Task: estimate the r2SCAN with half a core hole result for an O atom (neighbours In at 2.03 Å (which has 6 O), In at 2.04 Å (5 O), In at 2.10 Å (5 O)) in amorphous indium-zinc oxide (5:1 In:Zn) (pristine, quenched model 3, 1 eV broadening, energies calibrated against the measured ZnO peak) (remark: not checked against measurements; a learned potential made the glass).
Answer: peak cross-section of the O K-edge absorption (1st of 3 peaks) 1.09 Mb, peak cross-section of the O K-edge absorption (2nd of 3 peaks) 1.13 Mb and peak cross-section of the O K-edge absorption (3rd of 3 peaks) 0.45 Mb

Task: estimate the PBEsol ΔSCF on r2SCAN geometries result for a defect pair of a substitutional Bi impurity and a substitutional B impurity in diamond-cubic germanium (at the measured lattice, charge 0, atom: Ge with 3 Ge at 2.44 to 2.45 Å and 1 Bi at 2.70 Å, 2.7 Å from the defect) (remark: such values missed their lab check; one k-point can split like atoms by about 0.3 eV).
Answer: core-level Ge 2p binding-energy shift (relative to the perfect crystal) 0.10 eV

Q: What does HSE06 give for Ga-site Ag in monoclinic gallia (charge 0, spin 1, on the Ga site with 6 O at a mean 2.00 Å, about Cs symmetry, nucleus: O with 2 Ga at 1.81 to 1.82 Å and 1 Ag at 2.08 Å, 2.08 Å from the atom with the most spin)?
A: The net p spin on the atom (in its PAW sphere) is 0.117 electrons.

Q: What does rev-vdW-DF2//r2SCAN+rVV10 give for the reaction GaCl3(g) → GaCl2* + Cl* (dissociative adsorption; GaCl2 goes to the Al atom and Cl to the N atom) at two bonded surface atoms (bare Al and bare N) on clean AlN(11-20) (1.07 nm² cell) (remark: not checked against measurements)?
A: The adsorption energy before reaction (negative if bound) is -3.23 eV.

Task: estimate the B3LYP-D4/C-PCM with no outer waters result for aqueous [Bi(C2HO4)(H2O)6]²⁺ (dodecahedral, singlet, ligand bound by 2 carboxyl O, protonated at carboxyl O; ligand, in any protonation state: oxalate).
Answer: shortest bond length from Bi to the ligand's carboxyl O 2.382 Å, longest bond length from Bi to the ligand's carboxyl O 2.570 Å, shortest bond length from Bi to water 2.494 Å and longest bond length from Bi to water 2.568 Å

Task: estimate the RPBE//rev-vdW-DF2 result for the reaction MoOCl4(g) + 7/3 SiH3CH3(g) → MoSi2(s) + 1/3 SiCl3CH3(g) + CO(g) + 3 H2(g) + CH4(g) + 3 HCl(g) (remark: this method missed its lab check, putting depositions too far uphill).
Answer: electronic reaction energy 0.59 eV, reaction free energy with each gas at 1 bar (200 °C) -2.51 eV, reaction free energy with each gas at 1 bar (300 °C) -3.08 eV and reaction free energy with each gas at 1 bar (400 °C) -3.65 eV

Q: What does CCSD(T)//ωB97X-D3(BJ) give for the gas-phase dissociative electron attachment e⁻ + Y(NH2)(OEt)2 → Y(OEt)2⁻ + NH2 (remark: not checked against measurements)?
A: The thermochemical threshold energy at 0 K is 3.08 eV.

Q: What does r2SCAN on HSE06 geometries give for Al-site Os in alpha-aluminium oxide (charge -2, spin 1/2, about C1 symmetry, nucleus: O with 3 Al at 1.74 to 1.89 Å and 1 Os at 2.39 Å, 2.39 Å from the atom with the most spin) (remark: this charge is never the stable one)?
A: The quadrupole coupling eQVzz/h of ¹⁷O is 1.97 MHz and the net spin on the atom (in its Voronoi cell) is 0.149 electrons.

Q: What does DD-PBE0 on HSE06 geometries give for a defect pair of an interstitial Cu atom and Si-site Zr in quartz (silicon dioxide) (P3_221, trigonal) (charge 0, spin 1/2, about C1 symmetry, nucleus: Cu with 3 O at 2.13 to 2.44 Å and 1 Zr at 2.61 Å, part of the defect and with the most spin) (remark: not checked against measurements; this charge is never the stable one)?
A: The quadrupole coupling eQVzz/h of ⁶³Cu is 22.9 MHz.

Task: estimate the HSE06-D3(BJ)//r2SCAN+rVV10 result for the etch step (*Si)2(*SiF)GeF + HF(g) → (*Si)2GeF2 + *SiHF (HF breaking the Ge-Si dimer bond) on F-terminated Si0.5Ge0.5(100)-(2×1) surface with one F per dimer atom (site with one Ge atom initially bonded to one F (1.74 Å) and three Si (2.40, 2.41, 2.46 Å), 1.22 nm² surface cell) (remark: not checked against measurements; one random arrangement of the alloy).
Answer: adsorption energy before reaction (negative if bound) -0.46 eV

Task: estimate the PBEsol on HSE06 geometries result for a defect pair of an interstitial H atom and a substitutional S impurity in diamond (carbon) (charge 0, spin 1/2, about Cs symmetry, nucleus: C with 4 C at 1.52 to 1.60 Å, 2.77 Å from the atom with the most spin).
Answer: isotropic ¹³C hyperfine coupling a 22.8 MHz, axial ¹³C hyperfine coupling b (A∥ = a + 2b) 1.25 MHz and net spin on the atom (in its Voronoi cell) 0.012 electrons

Task: estimate the r2SCAN+rVV10 result for the reaction Si-Si + HBr → Si-Br + H-Si of one molecule with one Si-Si bond in hydrogenated amorphous silicon carbide (a-SiC:H, 42 at.% H, Si40C44H60 cell) (at one 2.39 Å bond picked for a low transition state, for a low product and as typical, with the attacked Si bonded to 2 C and 2 Si, and the leaving Si to 1 H, 2 C and 1 Si at angles of 98°, 116° and 116° to the bond) (remark: not checked against measurements; the glass is a bond-switching model).
Answer: energy of the molecule beside the bond before it reacts (relative to the free gas and the empty glass) 0.41 eV

Q: What does r2SCAN with HSE06 band edges give for Pd on Zn's site in Zn2SnO4 (P4122) (on the 4a site with 6 O neighbours at a mean 2.13 Å) (remark: less sure for a partly filled d or f shell; the host's gap may be too narrow)?
A: The transition level above valence band (+2/+1) is 1.82 eV, the transition level below conduction band (+2/+1) is 1.45 eV, the transition level above valence band (+1/0) is 2.79 eV and the transition level below conduction band (+1/0) is 0.48 eV.

Q: What does r2SCAN+rVV10//rev-vdW-DF2 give for solid Cu2(iPr-amd)2 (crystalline molecular solid, C2/c symmetry, primitive-cell Z = 4) (remark: the same calculation in rev-vdW-DF2 missed its lab check on differences between like compounds; melting and decomposition are ignored; a very soft mode may overstate the entropy and pressure)?
A: The log10 of the vapor pressure in Pa (150 °C) is -0.4.

Task: estimate the r²SCAN result for He trapped at a vacancy of Ir in IrAl (Pm-3m) (He next to 8 Al and 6 Ir, including the vacancy's formation, He taken from He gas, removed Ir referred to the pure element) (remark: not checked against measurements; the real crystal is probably full of vacancies, unlike this ideal one).
Answer: solution energy (without zero-point energy) 2.28 eV and solution energy (with zero-point energy) 2.38 eV

Task: estimate the r2SCAN+rVV10 result for the reaction Si-O + CH3OH → Si-OCH3 + H-O of one molecule with one Si-O bond in amorphous SiO2 with one OH group to six Si (modelled as Si36O75H6) (at one 1.63 Å bond picked for a low transition state, with the attacked Si bonded to 4 O, and the leaving O to 2 Si at an angle of 138° to the bond, in the product) (remark: the glass is a bond-switching model).
Answer: distance from the attacked Si to the leaving O 2.61 Å, distance from the attacked Si to the molecule's O 1.64 Å, distance from the molecule's O to the transferred H 1.63 Å and distance from the leaving O to the transferred H 0.99 Å

Task: estimate the HISS result for an O dangling bond (backbond to one Ge) near the GeO2-on-Ge(111) interface (5.3 Å deep in a-GeO2, measured from interface 2) (remark: one site in one model; one charge is only metastable; the same calculation in HSE06 missed its lab check).
Answer: transition level above valence band of Ge (0/-1) -0.25 eV

Q: What does r2SCAN with a full core hole give for an O atom (neighbours Zn at 1.86 Å (which has 4 O), Zn at 1.90 Å (4 O), In at 2.09 Å (5 O)) in amorphous In-Ga-Zn oxide (In:Ga:Zn = 2:1:3) (defect-free, quenched sample 3, 1 eV broadening, energy scale calibrated to ZnO's measured peak) (remark: such values missed their lab check; a learned potential made the glass)?
A: The onset of the O K-edge absorption (where the cross-section reaches 0.25 Mb) is 531.66 eV, the centroid of the O K-edge absorption (over 528 to 548 eV) is 538.41 eV, the peak energy of the O K-edge absorption (1st of 3 peaks) is 534.7 eV, the peak energy of the O K-edge absorption (2nd of 3 peaks) is 538.0 eV and the peak energy of the O K-edge absorption (3rd of 3 peaks) is 544.1 eV.

Task: estimate the r2SCAN ΔSCF on r2SCAN+rVV10 geometries result for a C atom (bonded to 3 H and O; one of 3 alike) of intact adsorbed SiMe(OMe)3 on clean Cu(111) surface (surface coverage 1.14 nm⁻²) (remark: not checked against measurements).
Answer: core-level C 1s binding-energy shift (relative to C bonded to 3 H and O in gaseous SiMe(OMe)3, after adding the adsorbate-free surface's work function) -0.64 eV, initial-state part of the C 1s shift (relative to C bonded to 3 H and O in gaseous SiMe(OMe)3, after adding the adsorbate-free surface's work function) 1.62 eV and final-state (screening) part of the C 1s shift (relative to C bonded to 3 H and O in gaseous SiMe(OMe)3, after adding the adsorbate-free surface's work function) -2.26 eV

Task: estimate the LC-ωPBE-D3(BJ)/SMD//B3LYP-D4 result for aqueous etching of the Hf-O bond in a Hf(OH)3-OY(OH)2(H2O) cluster modelling doped or mixed HfO2 by anionic HF2⁻ (explicit solvation by 3 further H2O, 1 mol dm⁻³ etchant, mechanism in which the metal first coordinates the new ligand) (remark: this method missed its lab check; the metal has fewer neighbors than in many solids, so may react far more easily than its film; the metal may hold too few waters; ωB97M-V's barriers on metals are below measured ones; forms with a further bridge, which can be much lower, were left out).
Answer: Gibbs energy barrier at 25 °C (largest rise from the reactants or any minimum reached first) 73.2 kJ/mol and log10 of the Eyring rate per bond in s⁻¹ (25 °C, 1 mol/L of etchant) 0.0

Task: estimate the PBEsol result for the band of the antisymmetric C-H stretch of CH3 bonded to Si (the 3rd highest in wavenumber of 3 such; 2 modes per cell) at the reacting site after the step SiMe3(NMe2) → SiMe3* + NMe2* on clean GaN(10-10) slab (cell area 1.0 nm²) (remark: the product may have lower forms).
Answer: harmonic wavenumber (intensity-weighted mean) 2971 cm-1

Task: estimate the r²SCAN result for a defect pair of O-site F and O-site C in cubic indium sesquioxide (charge -1, C1 symmetry, local vibrational mode: the 2nd highest of 3) (remark: its lab check passed, but had no case like this; may lie within the host's longitudinal optical band).
Answer: harmonic wavenumber 663 cm-1, harmonic wavenumber (¹³C in place of ¹²C at the defect's C) 651 cm-1 and harmonic wavenumber (¹⁸O in place of ¹⁶O at a nearby O) 657 cm-1

Q: What does PBEsol give for wurtzite AlN co-doped with Sr (8.33% of cation sites) and Si (8.33% of cation sites) (fully relaxed, one Al40Sr4Si4N48 SQS, uniform switching through the layered hexagonal (P6_3/mmc) structure) (remark: not checked against measurements)?
A: The switching barrier is 268.4 meV per formula unit, the energy of the reversed state relative to the start, with the dopants left in place is 1.3 meV per formula unit and the spontaneous polarization (half the charge switched along c) is 130.5 μC/cm².

Task: estimate the B3LYP-D4/C-PCM with 12 explicit outer waters result for the aqueous [Sn(HPO4)(OH)(H2O)]⁻ ion (trigonal pyramidal, singlet, ligand bound by 1 phosphoryl O, protonated at phosphoryl O; ligand, in any protonation state: phosphate).
Answer: mean bond length from Sn to the ligand's phosphoryl O 2.172 Å, mean bond length from Sn to hydroxide 2.120 Å, mean bond length from Sn to water 2.345 Å, number of hydrogen bonds donated to the outer waters 2 and number of hydrogen bonds accepted from the outer waters 8